Computed values

Crystal, Case, Functional, Effective CN of N
polar orthorhombic (Pca21) HfO2 with N on 1.56% of the anion sites and F on 1.56% of the anion sites, "stress-free, Hf32O62NF cell", r²SCAN+rVV10, 4.0